DFT results

Q: What does r²SCAN+rVV10 give for In2USnSe4 [P2/m]?
A: The minimum uranium–selenium bond distance d_min is 2.80 angstrom, the minimum tin–selenium bond distance d_min is 2.98 angstrom and the minimum indium–selenium bond distance d_min is 3.16 angstrom.

Task: estimate the r²SCAN+rVV10 result for RaSiAs2 [I-42d].
Answer: Si 3p PDOS per atom integrated over occupied states 2.5, As 4s PDOS per atom integrated over occupied states 1.7, barycentre of the filled part of the As 4s band referenced to the valence band edge Ev -10.68 eV, As 4p PDOS per atom integrated over occupied states 4.1 and barycentre of the filled part of the As 4p band referenced to the valence band edge Ev -2.61 eV